When ordered SrZn0.5Hg1.5Al2 (Amm2) is calculated with PET-OMAD-S (machine-learned potential), the bulk modulus K is 58 GPa.